Simulation summary

According to r²SCAN, CaCN2 (R-3m) has a G-modulus of 19 GPa and a Young's modulus (Y) of 53 GPa.
According to r2SCAN+rVV10, HgCdSeS (R3m) has a G-modulus of 14 GPa and a Young's modulus (Y) of 39 GPa.